Calculated properties

| Compound | Symmetry | Theory | Linear dichroism in O K-edge XAS [Mb] | BSE core-exciton binding energy of the first O K-edge peak [eV] |
|---|---|---|---|---|
| (NO2)W2F13 | P-1 | BSE on r2SCAN | 11.57 | 7.9 |
| AgNO3 | R3c, No. 161 | BSE on r2SCAN | 6.87 | 3.0 |
| Li3(O2)F | R-3m, No. 166 | BSE on r2SCAN | 17.16 | 6.1 |
| NOF | P2_12_12_1, No. 19 | BSE on r2SCAN | 7.04 | 8.8 |
| SrO2 | I4/mmm, No. 139 | BSE on r2SCAN | 16.53 | 5.0 |
| Rb2RuNOF5 | I4mm, No. 107 | BSE on r2SCAN | 9.62 | 5.1 |
| TaOI2Br | C2/m | BSE on r2SCAN | 4.26 | 0.2 |
| Ru2OCl6 | C2/m, No. 12 | BSE on r2SCAN | 8.38 | 1.9 |
| (NO)2(B2F7)(BF4) | C2, No. 5 | BSE on r2SCAN | 14.95 | 7.2 |
| (NO)(PF6) | P-1, No. 2 | BSE on r2SCAN | 15.58 | 8.0 |
| Cl2O | Imm2, No. 44 | BSE on r2SCAN | 16.08 | 3.8 |
| Ag2NOF7 | C2, No. 5 | BSE on r2SCAN | 14.35 | 5.0 |
| WOF4 | I4, No. 79 | BSE on r2SCAN | 6.73 | 3.9 |
| K4Hf2(O2)F10 | C2/m, No. 12 | BSE on r2SCAN | 17.84 | 6.8 |
| CaP3NOF18 | P3, No. 143 | BSE on r2SCAN | 14.95 | 8.3 |
| Bi2OF4 | P2_1/m, No. 11 | BSE on r2SCAN | 3.48 | 0.9 |